Computed values

When delta-TaN (Fm-3m) (no spin) is calculated with DFT (r2SCAN), the heat of formation is -0.96 eV per atom. Experimentally, TaN (phase not stated) has a formation enthalpy of -58.2 kcal/mol (298 K). When N₆Ta₃Y (P2₁/m, monoclinic) is calculated with DFT (r2SCAN), the heat of formation is -1.30 eV per atom. We ran DFT (r2SCAN) on IrLa₃O₁₈Si₆ (P3, trigonal) and found that its heat of formation is -2.98 eV per atom. We ran DFT (r2SCAN) on O₅SiV₂ (P1̄, triclinic) and found that its heat of formation is -2.77 eV per atom. When C₂H₄N₄ (Cc, monoclinic) is calculated with DFT (r2SCAN), the heat of formation is 0.06 eV per atom. We ran DFT (r2SCAN) on BiPd₂Te₃ (P2₁, monoclinic) and found that its heat of formation is -0.32 eV per atom. We ran r2SCANh on GaIn₃₁N₃₂ (Pm3̄m, cubic) and found that its heat of formation is 0.07 eV per atom. When Hf4Zr2C5 (C2/m) is calculated with DFT (r2SCAN), the heat of formation is -1.02 eV per atom. We ran r2SCAN+U on MnO₃Tb (Pnma, orthorhombic) and found that its heat of formation is -3.06 eV per atom. When ordered Mg₀.₂₅Zn₀.₇₅S (P4̄3m, cubic) is calculated with DFT (r2SCAN), the heat of formation is -1.14 eV per atom. When Pb₃SnTe₄ (P4/mmm, tetragonal) is calculated with HSE06+D3, the heat of formation is -0.40 eV per atom. When Al₂O₆Se (Pnnm, orthorhombic) is calculated with hybrid DFT (HSE06), the heat of formation is -1.96 eV per atom.